We ran DD-PBE0 on HSE06 geometries on a $\mathrm{V_{Si}}$-$\mathrm{Sn_{Si}}$ pair in diamond cubic Si (charge -1, spin 1/2, about C2h symmetry, nucleus: Si with 4 Si at 2.35 to 2.36 Å, 3.9 Å from the atom with the most spin, mean of 4 alike) (remark: sensitive to the k-mesh) and found that its net spin on the atom (in its Voronoi cell) is 0.016 electrons.